Simulation summary

formula; symmetry; theory; result
TaNi2S3; P21/m, no. 11; r2SCAN+rVV10; "distance between the nearest nickel and sulfur atoms 2.21 Å; distance between the nearest tantalum and sulfur atoms 2.35 Å"
Sr2CuMnO3S; P4/nmm, no. 129; HSE06; calculated energy gap 0.28 eV